Calculated properties

When Sr4As3 in I-43d is calculated with DFT (PBEsol) (remark: doubtful: it includes the strain energy of another functional's geometry), the E_f is -1.09 eV/atom. When Y3Si2F in P-4m2 is calculated with PET-MAD-S 1.6 (machine-learned potential), the elastic constant C44 is 14.10 GPa.